Crystal; Case; Method; Remark; A_iso(¹⁷O) [MHz]; Smallest-magnitude principal component of the oxygen-17 hyperfine interaction [MHz]; Oxygen-17 principal hyperfine parameter A of intermediate magnitude [MHz]; Oxygen-17 principal hyperfine parameter A of largest magnitude [MHz]
amorphous GaZnO_x (Ga/Zn = 1/5); "O atom (neighbours Zn at 1.90 Å (which has 4 O), Zn at 1.94 Å (5 O), Zn at 1.97 Å (4 O); 2.48 Å from the defect) at interstitial H (charge 0; as H on metal; nearest metals Zn at 1.7 Å, Zn at 1.8 Å, Zn at 2.4 Å, Zn at 2.7 Å and Zn at 3.4 Å)"; r2SCAN meta-GGA; "a learned potential made the glass; the structure isn't a minimum in HSE06; this form is never the stable one in HSE06"; -28.0; -0.6; -1.3; -82.1
amorphous GaZnO_x (Ga/Zn = 1/1); "O atom (neighbours Ga at 1.87 Å (which has 5 O), Zn at 1.92 Å (4 O), Zn at 1.95 Å (4 O); 5.95 Å from the defect) at an O vacancy holding one H (charge 0; as H on metal; the missing O was bonded to 2 Ga and 1 Zn; nearest metals Zn at 1.8 Å, Ga at 1.9 Å, Zn at 2.5 Å, Ga at 2.8 Å and Ga at 3.3 Å)"; r2SCAN meta-GGA; "not checked against measurements; a learned potential made the glass; this form is never the stable one in HSE06"; -76.0; -64.0; -64.0; -101
a-In–Ga–Zn–O with cation ratio In:Ga:Zn = 1:3:6; "O atom (neighbours Ga at 1.83 Å (which has 4 O), Zn at 1.93 Å (4 O), Zn at 2.01 Å (5 O), Ga at 2.28 Å (5 O); 2.53 Å from the defect) at interstitial H (charge 0; as H on metal; nearest metals Zn at 1.8 Å, Zn at 1.8 Å, Ga at 2.9 Å, Ga at 2.9 Å and Zn at 3.2 Å)"; LAK on r²SCAN geometries; "a learned potential made the glass; the structure isn't a minimum in HSE06; this form is never the stable one in HSE06"; -30.9; -16.2; -16.2; -60.5
glassy InGaZnO4; "O atom (neighbours In at 2.08 Å (which has 5 O), In at 2.08 Å (5 O), In at 2.18 Å (5 O); 2.66 Å from the defect) at an O vacancy (charge +1; the missing O was bonded to 2 In and 2 Zn; nearest metals Zn at 1.9 Å, In at 2.1 Å, In at 2.4 Å, Ga at 3.0 Å and Zn at 3.4 Å)"; LAK on r²SCAN geometries; "not checked against measurements; a learned potential made the glass; it may ionize in a larger cell; this form is never the stable one in HSE06"; -43.4; -35.8; -36.1; -58.4
amorphous InGaO_x (In/Ga = 1/5); "O atom (neighbours Ga at 1.85 Å (which has 4 O), Ga at 1.93 Å (5 O), Ga at 1.99 Å (5 O); 1.76 Å from the defect) at an O vacancy (charge +1; the missing O was bonded to 3 Ga; nearest metals Ga at 1.5 Å, Ga at 2.4 Å, Ga at 2.7 Å, Ga at 2.8 Å and Ga at 3.1 Å)"; HSE06 on r²SCAN geometries; "not checked against measurements; a learned potential made the glass; it may ionize in a larger cell; this form is never the stable one in HSE06"; -62.5; -56.5; -56.6; -74.4
amorphous InGaO_x (In/Ga = 1/1); "O atom (neighbours Ga at 1.89 Å (which has 4 O), Ga at 1.95 Å (4 O), Ga at 2.00 Å (5 O); 2.4 Å from the defect) at an O vacancy holding two H (charge +1; as H2; the missing O was bonded to 3 Ga; nearest metals Ga at 1.8 Å, Ga at 2.2 Å, Ga at 2.3 Å, Ga at 3.3 Å and In at 3.4 Å)"; HSE06 on r²SCAN geometries; "not checked against measurements; a learned potential made the glass; it may ionize in a larger cell; this form is never the stable one in HSE06"; -53.7; -47.9; -48.0; -65.2
a-In–Ga–Zn–O with cation ratio In:Ga:Zn = 2:3:1; "O atom (neighbours Zn at 1.87 Å (which has 3 O), In at 2.15 Å (5 O), In at 2.20 Å (6 O); 2.97 Å from the defect) at an O vacancy holding one H (charge 0; as H on metal; the missing O was bonded to 2 Ga and 1 Zn; nearest metals Zn at 2.1 Å, In at 2.1 Å, In at 2.5 Å, Ga at 3.2 Å and Ga at 3.6 Å)"; HSE06 on r²SCAN geometries; "not checked against measurements; a learned potential made the glass; this form is never the stable one in HSE06"; -87.0; -69.0; -70.0; -121
a-In–Ga–Zn–O with cation ratio In:Ga:Zn = 2:1:3; "O atom (neighbours Ga at 1.91 Å (which has 3 O), Zn at 1.95 Å (4 O), Ga at 1.96 Å (5 O), Zn at 2.04 Å (4 O); 2.73 Å from the defect) at an O vacancy (charge +1; the missing O was bonded to 1 In, 1 Ga and 1 Zn; nearest metals Ga at 2.0 Å, Zn at 2.2 Å, In at 2.3 Å, In at 2.9 Å and Zn at 3.2 Å)"; HSE06 on r²SCAN geometries; "not checked against measurements; a learned potential made the glass; this form is never the stable one in HSE06"; -43.9; -35.5; -35.7; -60.6
amorphous In-Ga-Zn oxide (In:Ga:Zn = 5:1:3); "O atom (neighbours Zn at 1.95 Å (which has 4 O), Zn at 2.08 Å (5 O), In at 2.20 Å (5 O), In at 2.22 Å (6 O); 2.41 Å from the defect) at interstitial H (charge 0; as H on metal; nearest metals Zn at 1.8 Å, In at 2.0 Å, In at 2.7 Å, Zn at 2.9 Å and Zn at 3.6 Å)"; LAK on r²SCAN geometries; "a learned potential made the glass; the structure isn't a minimum in HSE06; this form is never the stable one in HSE06"; -49.0; -22.0; -22.0; -103
amorphous GaZnO_x (Ga/Zn = 2/1); "O atom (neighbours Ga at 1.84 Å (which has 3 O), Ga at 1.88 Å (4 O), Zn at 1.97 Å (4 O); 2.86 Å from the defect) at an O vacancy holding one H (charge 0; as H on metal; the missing O was bonded to 3 Ga; nearest metals Ga at 1.7 Å, Ga at 1.9 Å, Ga at 2.2 Å, Zn at 3.1 Å and Ga at 3.1 Å)"; LAK on r²SCAN geometries; "not checked against measurements; a learned potential made the glass; this form is never the stable one in HSE06"; -65.0; -51.9; -52.0; -91.2
amorphous InZnO_x (In/Zn = 2/1); "O atom (neighbours In at 2.12 Å (which has 6 O), In at 2.14 Å (3 O), Zn at 2.15 Å (4 O), In at 2.20 Å (5 O); 2.47 Å from the defect) at an O vacancy holding one H (charge 0; as H on metal; the missing O was bonded to 3 In; nearest metals In at 2.0 Å, In at 2.0 Å, In at 2.7 Å, In at 3.4 Å and In at 3.5 Å)"; LAK on r²SCAN geometries; "not checked against measurements; a learned potential made the glass; it may ionize in a larger cell; this form is never the stable one in HSE06"; -31.0; -23.5; -23.7; -45.9
a-In–Ga–Zn–O with cation ratio In:Ga:Zn = 1:1:4; "O atom (neighbours Ga at 1.82 Å (which has 3 O), In at 2.07 Å (5 O), Zn at 2.11 Å (4 O); 4.0 Å from the defect) at an O vacancy holding one H (charge 0; as H on metal; the missing O was bonded to 2 Ga and 2 Zn; nearest metals Zn at 1.4 Å, Ga at 1.9 Å, Ga at 2.3 Å, Zn at 2.6 Å and Zn at 3.0 Å)"; LAK on r²SCAN geometries; "not checked against measurements; a learned potential made the glass; this form is never the stable one in HSE06"; -47.2; -25.3; -25.6; -90.7
a-In–Ga–Zn–O with cation ratio In:Ga:Zn = 1:1:2; "O atom (neighbours Zn at 2.01 Å (which has 4 O), In at 2.08 Å (4 O), In at 2.19 Å (6 O), In at 2.20 Å (6 O); 4.0 Å from the defect) at an O vacancy holding one H (charge 0; as H on metal; the missing O was bonded to 1 In and 2 Zn; nearest metals Zn at 1.8 Å, Zn at 2.2 Å, Zn at 2.8 Å, In at 3.0 Å and Zn at 3.3 Å)"; r2SCAN meta-GGA; "not checked against measurements; a learned potential made the glass; it may ionize in a larger cell; this form is never the stable one in HSE06"; -82.0; -72.0; -72.0; -102
amorphous GaZnO_x (Ga/Zn = 1/2); "O atom (neighbours Ga at 1.93 Å (which has 3 O), Zn at 1.99 Å (4 O), Zn at 2.00 Å (4 O), Zn at 2.08 Å (3 O); 2.46 Å from the defect) at an O vacancy holding one H (charge 0; as H on metal; the missing O was bonded to 1 Ga and 3 Zn; nearest metals Zn at 1.7 Å, Zn at 1.9 Å, Zn at 2.3 Å, Ga at 2.7 Å and Zn at 3.3 Å)"; HSE06 on r²SCAN geometries; "not checked against measurements; a learned potential made the glass; this form is never the stable one in HSE06"; -73.1; -61.4; -61.7; -96.1
glassy Ga2O3; "O atom (neighbours Ga at 1.85 Å (which has 4 O), Ga at 1.88 Å (5 O), Ga at 1.93 Å (3 O); 3.13 Å from the defect) at an O vacancy holding one H (charge 0; as H on metal; the missing O was bonded to 3 Ga; nearest metals Ga at 1.8 Å, Ga at 2.2 Å, Ga at 2.2 Å, Ga at 3.0 Å and Ga at 3.2 Å)"; LAK on r²SCAN geometries; "not checked against measurements; a learned potential made the glass; this form is never the stable one in HSE06"; -97.0; -84.0; -84.0; -123
amorphous In-Ga-Zn oxide (In:Ga:Zn = 2:1:1); "O atom (neighbours Zn at 2.06 Å (which has 4 O), In at 2.11 Å (5 O), In at 2.12 Å (5 O), In at 2.40 Å (6 O); 3.09 Å from the defect) at an O vacancy (charge +1; the missing O was bonded to 3 In and 1 Zn; nearest metals In at 2.1 Å, Zn at 2.2 Å, In at 2.3 Å, In at 2.5 Å and Ga at 3.3 Å)"; LAK on r²SCAN geometries; "not checked against measurements; a learned potential made the glass; it may ionize in a larger cell; this form is never the stable one in HSE06"; -59.0; -51.5; -51.6; -73.9